DFT results

Calculations on a near-interface V_S–H defect in an a-HfO2/ML WS2 stack (interface 1, 1.5 Å deep in the monolayer WS2) with r2SCAN+rVV10 (remark: one site in one model; the passivant doesn't stay bonded at the defect; its depth differs with its charge; this method missed its lab check) yield an O-H bond distance, charge state +1 of 0.971 Å, an O-H stretch harmonic vibrational frequency in the +1 charge state of 3561 cm-1, an anharmonic O–H stretching frequency, charge state +1 of 3309 cm-1, a harmonic O-D bond-stretching wavenumber, charge state q = +1 of 2593 cm-1 and an anharmonically corrected O-D stretch wavenumber for charge state +1 of 2459 cm-1. With r2SCAN, we obtain for defect complex of N_O and H near the interface of amorphous Al2O3 on amorphous InGaZnO4 (within non-crystalline Al2O3, 2.7 Å from interface no. 1) (remark: one site in one model; the passivant doesn't stay bonded at the defect; its depth differs with its charge; this method missed its lab check) an O-H bond distance, charge state +5 of 0.973 Å, an O-H stretch harmonic vibrational frequency in the +5 charge state of 3616 cm-1, an anharmonic O–H stretching frequency, charge state +5 of 3413 cm-1, a harmonic O-D bond-stretching wavenumber, charge state q = +5 of 2633 cm-1 and an anharmonically corrected O-D stretch wavenumber for charge state +5 of 2525 cm-1. With r2SCAN, we obtain for a Si dangling bond (backed by two Si and one O) with added OH near the interface of SiO2 on Si0.75Ge0.25(001) strained to Si (in the Si0.75Ge0.25, 0.8 Å away from interface 2) (remark: one site in one model; this method missed its lab check) an O-H bond distance, charge state 0 of 0.970 Å, an O-H stretch harmonic vibrational frequency in the 0 charge state of 3532 cm-1, an anharmonic O–H stretching frequency, charge state 0 of 3261 cm-1, a harmonic O-D bond-stretching wavenumber, charge state q = 0 of 2571 cm-1 and an anharmonically corrected O-D stretch wavenumber for charge state 0 of 2428 cm-1. Calculations on O vacancy with added H near the amorphous ZrO2/amorphous Al2O3 interface (within non-crystalline ZrO2, 1.8 Å from interface no. 1) with r2SCAN (remark: one site in one model; the passivant doesn't stay bonded at the defect; its depth differs with its charge; this method missed its lab check) yield an O-H bond distance, charge state +3 of 1.024 Å, an O-H stretch harmonic vibrational frequency in the +3 charge state of 2496 cm-1 and a harmonic O-D bond-stretching wavenumber, charge state q = +3 of 1817 cm-1.